Computed values

1. Li2BaGeO4 (#121): DFT-PBEsol min. optical phonon freq. at Γ (imag. as negative) 132.6 cm-1
2. Pd5Pt3Zn3 (#8): DFT-PBEsol heat of formation -0.32 eV per atom
3. Co3Al2Si (#123): DFT-PBEsol atomic volume 11.0 Å3/atom
4. Sr3ScTi2O9 (P-3m1), La substituting for Sr (site 2 of 2), 1 in 6: DFT-PBEsol DOS near EF (about ±0.4 eV) 0.353 states/eV per atom
5. (1 0 0)-oriented Rh5Ge3 surface (#55), 10.8 Å film: DFT-r2SCAN surface formation energy 1.57 J m-2
6. (1 1 0)-oriented TiPdZn2 surface (#216), 4.3 Å film: DFT-HSE06 calculated bandgap 0.00 eV
7. Ta4V2C3 (P3m1), Mn substituting for Ta (site 3 of 4), 1 in 16: DFT-PBEsol DOS near EF (about ±0.4 eV) 0.458 states/eV per atom, spin polarisation near the Fermi level 0.37 %, largest atomic spin magnetic moment 1.489 μ_B
8. Ta2PdSe6 (#12), neutral vacant Se site (VSe) (site 2 of 3), 27-atom cell: DFT-HSE06 DOS near EF (about ±0.4 eV) 0.141 states/eV per atom